Calculated properties

PET-OMat-S (machine-learned potential) predicts that Ga₃AlAs₄ [Pm, no. 6] has a mean atomic volume of 23.7 Å³ per atom.
PET-OMat-S (machine-learned potential) predicts that Mg2Ni3PdAl2 [I4mm] has a mean atomic volume of 13.7 Å³ per atom.
DFT-PBEsol predicts that SrTi₂C₂ [I4/mmm, no. 139] has a mean atomic volume of 16.3 Å³ per atom.
DFT (r2SCAN) predicts that Mg₂Cd₂TeS₃ [Pm, no. 6] has a mean atomic volume of 27.5 Å³ per atom.
DFT (r2SCAN) gives Cd₂Zn₅Te₇ [R3m, no. 160] a mean atomic volume of 30.4 Å³ per atom.
DFT-PBEsol predicts that HfTiSi [P4/nmm, no. 129] (+0.8% axial strain in the [110] direction) has a mean atomic volume of 16.8 Å³ per atom.
r²SCAN+SOC gives Ba₈SbAs₃ [Amm2, no. 38] a mean atomic volume of 39.6 Å³ per atom.
r²SCAN+rVV10 predicts that Lu2PbBr2 [R-3m] has a mean atomic volume of 29.7 Å³ per atom.